Crystal  Space group  Case  Functional  Remark  Result
AlInP2  No. 115  Pt at an interstitial site (Pt_i)  r²SCAN with HSE06 band edges  a lower state may be missing; spin-orbit coupling matters here, and is left out; less sure for a partly filled d or f shell; a charge may not be stable  E(+2/+1) - E_VBM 0.04 eV; E_CBM - E(+2/+1) 2.22 eV
low-cristobalite SiO2 (101) facet carrying trimethylsilyloxy groups at 2.4/nm² and OH at 2.4/nm²  -  Cl atom (in Cl2Si; bonded to Si; one of 2 alike) of reacted SiCl2 (turned into CH3Cl2Si (with CH3 from the slab, on Si)), surface coverage 0.61 nm⁻²  HSE06 ΔSCF on r²SCAN+rVV10 geometries  not checked against measurements; one of several forms of this termination; other products may be lower  Cl 2p3/2 binding energy shift relative to Cl bonded to Si in gas-phase SiCl2 -1.81 eV
hafnium zirconate  No. 7  pair made of H at an interstitial site and a Mg dopant on a Hf site (H_i–Mg_Hf), net spin moment: 1 μB for charge +2, 0 μB for charge +1, metastable defect configuration for charge +1  HISS  the host also self-traps holes; such values missed their lab check  vertical optical ionization energy, hole to the valence band, initial charge state +2 2.61 eV
4H-SiC  P63mc  P on Si's site next to Ti on Si's site, in its lowest form at each charge  DD-r²SCAN  not checked against measurements  defect relaxation volume for q = 0 4.6 Å³; slope of the defect formation energy versus biaxial strain in the (001) plane (tensile positive) for charge state 0 -182 meV/%; lowest slope of formation energy vs. tensile strain among defect orientations, uniaxial stress along [100], charge 0 -106 meV/%; dE_f/dε for uniaxial stress ∥ [100] (ε > 0 in tension, q = 0, max. over orientations) -50 meV/%
amorphous oxide of Ga and Zn in the atomic ratio 2:1  -  O vacancy holding one H (charge 0; as H on metal; the missing O was bonded to 2 Ga and 1 Zn; nearest metals Ga at 1.7 Å, Ga at 1.9 Å, Zn at 2.0 Å, Zn at 3.1 Å and Ga at 3.3 Å)  r²SCAN  not checked against measurements; a learned potential made the glass; it may ionize in a larger cell; this form is never the stable one in HSE06  standard deviation of the full EPR spectrum due to In, Ga and H hyperfine splittings 118.7 mT; square root of the second central moment of the full EPR spectrum due to In, Ga and H hyperfine interactions without the nucleus contributing most 9.9 mT; spin participation ratio (as a fraction of a cell of about 170 atoms) 0.026
amorphous In-Ga oxide (In:Ga = 1:1)  -  In atom (with a share of the trapped electrons; neighbours O at 2.14, 2.22, 2.23, 2.25 and 2.42 Å; nearest metal Ga at 2.64 Å; 2.36 Å from the defect) at an O vacancy holding one H (charge -1; as H on metal; the missing O was bonded to 3 In and 1 Ga; nearest metals Ga at 1.5 Å, In at 2.4 Å, In at 2.4 Å, In at 2.5 Å and Ga at 3.6 Å)  r²SCAN  such values missed their lab check, which had only other elements; a learned potential made the glass; it may ionize in a larger cell; metals trap two of the electrons, and in HSE06 such forms are almost never as stable as charge +1; the sign means little, as η is near 1  QCC C_Q for In-115 -357 MHz; EFG tensor asymmetry 0.95
antipolar Pbca Hf0.5Zr0.5O2 co-doped with 6.25% Al on the cation sublattice and 3.12% H on the anion sublattice  -  zero stress, one Hf15Zr15Al2O62H2 special quasirandom structure (SQS)  r²SCAN+rVV10  -  effective coordination number of H 3.0; mean H bond length 2.090 angstrom; effective coordination number of O 3.4; mean O bond length 2.121 angstrom
amorphous oxide of Ga and Zn in the atomic ratio 1:5  -  Ga atom (bonded to 4 O; 3.95 Å from the defect) at an O vacancy (charge 0; the missing O was bonded to 1 Ga and 3 Zn; nearest metals Ga at 1.4 Å, Zn at 1.7 Å, Zn at 2.0 Å, Zn at 2.3 Å and Zn at 3.4 Å)  HSE06 on r²SCAN geometries  such values missed their lab check; a learned potential made the glass  ⁷¹Ga C_Q 15.6 MHz